Sr7PbO8 (space group Fm-3m) | r2SCAN+rVV10 (remark: doubtful: the cell and its end members may not have kept one structure) | mixing energy relative to PbO and SrO in the Pbcm structure: 8.957 meV/atom